Simulation summary

r²SCAN+rVV10 predicts that Eu2NiO4 [I4/mmm] has a formation energy per atom of -2.65 eV per atom. r²SCAN+rVV10 gives RaS·8H2O [Amm2] a formation energy per atom of -1.14 eV per atom. r2SCAN predicts that Li5OCl3 [P4/mmm] has a formation energy per atom of -2.03 eV per atom. r2SCAN gives PdGd2P2 [P6_3/mmc] a formation energy per atom of -1.52 eV per atom.